First-principles data

Within v2-sregTM, SnPtS3Te in P3m1 is found to have a density of states within about 0.4 eV of the Fermi energy of 0.352 states/eV per atom. The neutral point defect Vac(Si) (next to 3 Pt) in hexagonal Mg4IrPtSi2 in P-6m2 (32-atom cell) was studied in DFT (r2SCAN), where its density of states within about 0.4 eV of the Fermi energy equals 0.262 states/eV per atom. The neutral point defect Vac(La) (site 2 of 3) in monoclinic La4Sb3O4 in C2 (33-atom cell) was studied in HISS, where its density of states within about 0.4 eV of the Fermi energy equals 0.219 states/eV per atom. orthorhombic Pd7AuNi4Zn4 in Amm2 (middle pair) was studied in DFT (PBEsol), where its density of states within about 0.4 eV of the Fermi energy equals 1.213 states/eV per atom, its DOS spin polarization near EF equals -28.13 %, its M_tot per cell equals 2.499 Bohr magnetons and its largest local spin magnetic moment μ_spin equals 0.302 Bohr magnetons. Within hybrid DFT (HSE06), the point defect In(Ga) in monoclinic La6AuGa in C2/m (1 in 4) (remark: doubtful: the cells may differ in a second way, such as a distortion that only some of them made, so their differences needn't come from the stated change) is found to have a density of states within about 0.4 eV of the Fermi energy of 1.000 states/eV per atom. The point defect Cd(La) in GdFeO3-type lanthanum titanium trioxide (12.5% Cd) was studied in r2SCAN+D3(BJ), where its density of states within about 0.4 eV of the Fermi energy equals 0.397 states/eV per atom. Within DFT (r2SCAN), Ni in R-3m is found to have a density of states within about 0.4 eV of the Fermi energy of 1.191 states/eV per atom, a DOS spin polarization near EF of -73.79 % and a largest local spin magnetic moment μ_spin of 0.778 Bohr magnetons. Experiment gives Ni (fcc, Fm-3m) an ordered moment of 0.6 μB (for Ni, 0 K, neutron diffraction). Within hybrid DFT (HSE06), the point defect Ru(Rh) (site 2 of 3) in orthorhombic Sr2MgRh4As3 in C222 (1 in 12) is found to have a density of states within about 0.4 eV of the Fermi energy of 0.410 states/eV per atom. The neutral point defect Vac(Fe) in cubic TiFeCoGa in F-43m (32-atom cell) was studied in DFT (PBEsol), where its density of states within about 0.4 eV of the Fermi energy equals 0.512 states/eV per atom. Within DFT (r2SCAN), cubic MgIn5O8 in F-43m is found to have a density of states within about 0.4 eV of the Fermi energy of 0.077 states/eV per atom. Within hybrid DFT (HSE06), N substituting for C (site 5 of 7) in V2Nb3Ta2C7 in R3m (14.3% N) is found to have a density of states within about 0.4 eV of the Fermi energy of 0.347 states/eV per atom. Al substituting for Ga (site 2 of 2) in In2GeGa2Te5 in Cm (1 in 6) was studied in DFT (PBEsol), where its density of states within about 0.4 eV of the Fermi energy equals 0.396 states/eV per atom. The neutral point defect Zr(Co) in cubic ZrCoCu4 in F-43m (24-atom cell) was studied in DFT (PBEsol), where its density of states within about 0.4 eV of the Fermi energy equals 0.804 states/eV per atom, its DOS spin polarization near EF equals -15.57 % and its largest local spin magnetic moment μ_spin equals 0.453 Bohr magnetons. Within r2SCAN+rVV10, hexagonal Sc4As3Te in P63/mmc is found to have a density of states within about 0.4 eV of the Fermi energy of 0.303 states/eV per atom. Ba2SrGa in P4/mmm was studied in BEEF-vdW, where its density of states within about 0.4 eV of the Fermi energy equals 1.069 states/eV per atom. Within DFT (PBEsol), the neutral point defect Mo(Hf) in trigonal Hf2Zr3MoN6 in P31m (36-atom cell) is found to have a density of states within about 0.4 eV of the Fermi energy of 0.387 states/eV per atom. The neutral point defect Vac(Sr) in tetragonal Sr2Au4AgSn3 in P-4m2 (30-atom cell) was studied in GAM, where its density of states within about 0.4 eV of the Fermi energy equals 0.415 states/eV per atom. Within DFT (r2SCAN), trigonal Mg2ZrPt3 in P-3m1 is found to have a density of states within about 0.4 eV of the Fermi energy of 0.458 states/eV per atom. cubic Pd3In in Pm-3m was studied in HSE12s, where its density of states within about 0.4 eV of the Fermi energy equals 0.466 states/eV per atom. Within MS-B86bl, monoclinic Sc8P3S4 in C2/m is found to have a density of states within about 0.4 eV of the Fermi energy of 0.388 states/eV per atom. A neutral O vacancy (site 2 of 3) in BaGaP2O8 in C2/m (36-atom cell) was studied in DFT (PBEsol), where its density of states within about 0.4 eV of the Fermi energy equals 0.458 states/eV per atom. Within optB86b-vdW, the point defect Li(Mg) in orthorhombic MgPt3 in Cmmm (1 in 8) is found to have a density of states within about 0.4 eV of the Fermi energy of 0.679 states/eV per atom. Within LAK, a neutral Zr-on-Mo antisite in C15 ZrMo2 in Fd-3m (24-atom cell) is found to have a density of states within about 0.4 eV of the Fermi energy of 0.649 states/eV per atom. Within rSCAN, the neutral point defect Al(i) in monoclinic BaMg7Al5 in Cm (26-atom cell) is found to have a density of states within about 0.4 eV of the Fermi energy of 0.383 states/eV per atom.